Simulation summary

Compound	Space group	System	Functional	Remark	E_form [eV]
Zn2SSe	P3m1	neutral O interstitial, 36-atom cell, from the pure elements	DFT-PBEsol	doubtful: it includes the strain energy of another functional's geometry	-0.21
SnSi5C6	C2	neutral Si antisite on the C site (site 3 of 3), 36-atom supercell, referenced to the pure elements	DFT-r2SCAN	-	3.47